Calculated properties

Q: What does DFT-r2SCAN give for an O atom (bonded to 2 In and 1 Zn; 3.61 Å from the defect) at interstitial H (charge +1; as a hydroxyl; nearest metals Zn at 2.4 Å, In at 2.5 Å, Zn at 2.5 Å, Ga at 2.6 Å and Zn at 2.7 Å) in amorphous phase of In-Ga-Zn-O with 3:2:1 cation stoichiometry (remark: such values missed their lab check; a learned potential made the glass; the sign means little, as η is near 1)?
A: The quadrupole coupling C_Q of ¹⁷O is 4.36 MHz and the field-gradient asymmetry η is 0.96.

Task: estimate the HSE06 on r2SCAN geometries result for an O atom (bonded to 2 Ga and 1 Zn; 3.13 Å from the defect) at an O vacancy (charge +2; the missing O was bonded to 3 Ga; nearest metals Ga at 1.7 Å, Ga at 2.4 Å, Ga at 2.7 Å, Ga at 2.9 Å and Ga at 3.2 Å) in amorphous Ga-Zn mixed oxide with a molar Ga-to-Zn ratio of 5:1 (remark: such values missed their lab check; a learned potential made the glass).
Answer: quadrupole coupling C_Q of ¹⁷O 6.43 MHz

Q: What does DFT-r2SCAN give for an O atom (bonded to 1 In, 1 Ga and 2 Zn; 3.85 Å from the defect) at interstitial H (charge -1; as a hydroxyl; nearest metals Ga at 2.1 Å, Ga at 2.3 Å, In at 2.4 Å, Zn at 2.7 Å and Zn at 3.2 Å) in amorphous phase of In-Ga-Zn-O with 2:3:1 cation stoichiometry (remark: such values missed their lab check; a learned potential made the glass; the structure isn't a minimum in HSE06; metals trap two of the electrons, and in HSE06 such forms are almost never as stable as charge +1)?
A: The quadrupole coupling C_Q of ¹⁷O is -4.72 MHz and the field-gradient asymmetry η is 0.31.

Q: What does HSE06 on r2SCAN geometries give for an O atom (bonded to 2 In and 2 Zn; 3.51 Å from the defect) at an O vacancy holding one H (charge -1; as H on metal; the missing O was bonded to 3 In and 1 Zn; nearest metals In at 1.9 Å, In at 2.1 Å, In at 2.6 Å, Zn at 2.7 Å and In at 2.9 Å) in amorphous In-Zn mixed oxide with a molar In-to-Zn ratio of 2:1 (remark: such values missed their lab check; a learned potential made the glass; it may ionize in a larger cell; metals trap two of the electrons, and in HSE06 such forms are almost never as stable as charge +1; the sign means little, as η is near 1)?
A: The quadrupole coupling C_Q of ¹⁷O is 2.38 MHz.